Calculated properties

[PBEsol+DMFT] MnIr3Ga4 (Im-3m) (remark: not the ground state): largest lasting moment of a d shell in the paramagnet = 1.663 μB, largest instantaneous moment of a d shell = 2.480 μB, mass enhancement of the quasiparticles = 2.181